Simulation summary

At the DFT (LDA) level, InGaAl2N4 (No. 156) shows an enthalpy of formation of -1.00 eV per atom.
According to MACE-MPA-0 (machine-learned potential), Nb2TaMoP4 (No. 187) has an enthalpy of formation of -0.88 eV per atom.
According to DFT (PBEsol), TaSi4CGe4 (No. 8) has an enthalpy of formation of 0.33 eV per atom.
At the DFT (r2SCAN) level, PtMnSb (No. 119) (remark: not the ground state; doubtful: it includes the strain energy of another functional's geometry) shows an enthalpy of formation of -0.58 eV per atom.
At the SevenNet-l3i5 (machine-learned potential) level, SnGe2SiO8 (No. 143) shows an enthalpy of formation of -1.80 eV per atom.
According to MACE-MPA-0 (machine-learned potential), WCrAlC (No. 186) has an enthalpy of formation of -0.17 eV per atom.
At the PET-OMAD-S (machine-learned potential) level, Pb4SnTe5 (No. 139) shows an enthalpy of formation of -0.36 eV per atom.
According to DFT (LDA), Fe4Co3Pd (No. 65) (remark: doubtful: it includes the strain energy of another functional's geometry) has an enthalpy of formation of 0.12 eV per atom.
According to DFT (PBEsol), HfWTi2O8 (No. 6) has an enthalpy of formation of -2.91 eV per atom.
At the PW91 level, Ca2RuNbO6 (No. 123) (remark: doubtful: it includes the strain energy of another functional's geometry) shows an enthalpy of formation of -2.46 eV per atom.
According to MACE-MPA-0 (machine-learned potential), RuWCrN3 (No. 156) has an enthalpy of formation of -0.08 eV per atom.
At the DFT (PBEsol) level, HfTa3Si4 (No. 47) shows an enthalpy of formation of -0.36 eV per atom.
At the MACE-MPA-0 (machine-learned potential) level, Cu3Au-type TaIr3 shows an enthalpy of formation of -0.68 eV per atom.
At the DFT (PBEsol) level, MoPtSe4 (P2/m) (remark: not the ground state; doubtful: it includes the strain energy of another functional's geometry) shows an enthalpy of formation of -0.23 eV per atom.
At the LAK level, NaLaZr2O6 (Pmma) (Pmma order with 33% unlike pairs) (remark: doubtful: it includes the strain energy of another functional's geometry) shows an enthalpy of formation of -3.57 eV per atom.
According to DFT (PBEsol), Ti3WSi4 (No. 6) has an enthalpy of formation of -0.64 eV per atom.